At the G0W0 from r2SCAN level, KNbSe2 (No. 187) shows a complexity factor of the electrons by G0W0 of 10.2, an electron mass by G0W0, in the lightest direction of 0.59 mₑ, an electron mass by G0W0, in the heaviest direction of 0.68 mₑ, an assured complexity factor of the electrons by G0W0 of 6.8 and an assured density-of-states mass of the electrons by G0W0 of 1.75 mₑ.